Calculated properties

compound; space group; observed; theory; result
monoclinic Ca2CdAs2; Cm, monoclinic; -; r²SCAN; "mass density 4.54 g/cm^3; energy above the convex hull of competing phases 5 meV per atom; cohesive energy per atom 3.31 eV per atom"
LiPH2S2; C2/m; -; r²SCAN+D4; "mass density 1.74 g/cm^3; energy above the convex hull of competing phases 22 meV per atom"
monoclinic copper germanium sulfide; Cc, monoclinic; density = 4.36 g/cm³; r²SCAN; "mass density 4.48 g/cm^3; energy above the convex hull of competing phases 9 meV per atom; cohesive energy per atom 3.83 eV per atom"
Cs2NaGdBr6; Fm-3m; density = 4.19 g/cm³; r²SCAN; "mass density 4.16 g/cm^3; energy above the convex hull of competing phases -14 meV per atom; cohesive energy per atom 3.54 eV per atom"
tetragonal BaCd2V2O8; I4_1/acd, tetragonal; -; r²SCAN+U; "mass density 5.20 g/cm^3; energy above the convex hull of competing phases -9 meV per atom"
Bi5Ir2O12; C2/m; -; r²SCAN; "mass density 9.79 g/cm^3; energy above the convex hull of competing phases 47 meV per atom; cohesive energy per atom 4.27 eV per atom; total density of states (TDOS) at E_F 0.24 per eV per atom"
tetragonal Ti5Cu3; P4/mmm, tetragonal; -; r²SCAN; "mass density 5.95 g/cm^3; energy above the convex hull of competing phases 23 meV per atom; cohesive energy per atom 4.49 eV per atom; total density of states (TDOS) at E_F 0.65 per eV per atom"
monoclinic Sr2GaSnN; P2_1/m, monoclinic; -; r²SCAN+rVV10; "mass density 5.10 g/cm^3; energy above the convex hull of competing phases 80 meV per atom; cohesive energy per atom 3.76 eV per atom; total density of states (TDOS) at E_F 0.10 per eV per atom"
tetragonal Hf2MoAl; P4/mmm, tetragonal; -; r²SCAN; "mass density 10.72 g/cm^3; energy above the convex hull of competing phases -1 meV per atom; cohesive energy per atom 5.81 eV per atom; total density of states (TDOS) at E_F 0.51 per eV per atom"
Y6ZnBi2; P-62m; -; r²SCAN; "mass density 6.48 g/cm^3; energy above the convex hull of competing phases -13 meV per atom; cohesive energy per atom 4.04 eV per atom; total density of states (TDOS) at E_F 0.38 per eV per atom"
orthorhombic lanthanum indate (LaInO3); Ibca, orthorhombic; -; r²SCAN+rVV10; "mass density 6.42 g/cm^3; energy above the convex hull of competing phases 168 meV per atom; cohesive energy per atom 5.78 eV per atom"
Dy3Al5O12; Ia-3d; density = 6.193 g/cm³ (garnet); HSEsol; "mass density 6.40 g/cm^3; energy above the convex hull of competing phases -1 meV per atom"
RbCO2F; P21/m; -; r²SCAN; "mass density 2.71 g/cm^3; energy above the convex hull of competing phases 14 meV per atom; cohesive energy per atom 4.94 eV per atom"
triclinic MnAlCl6; P1, triclinic; -; r²SCAN+rVV10; "mass density 2.71 g/cm^3; energy above the convex hull of competing phases 10 meV per atom; cohesive energy per atom 3.51 eV per atom"
trigonal LiY3Zn2; P-3m1, trigonal; -; r²SCAN; "mass density 4.79 g/cm^3; energy above the convex hull of competing phases 33 meV per atom; cohesive energy per atom 3.05 eV per atom; total density of states (TDOS) at E_F 1.01 per eV per atom"
orthorhombic MnCoB; Fmmm, orthorhombic; -; r²SCAN; "mass density 7.58 g/cm^3; energy above the convex hull of competing phases 152 meV per atom; cohesive energy per atom 4.94 eV per atom; total density of states (TDOS) at E_F 0.35 per eV per atom"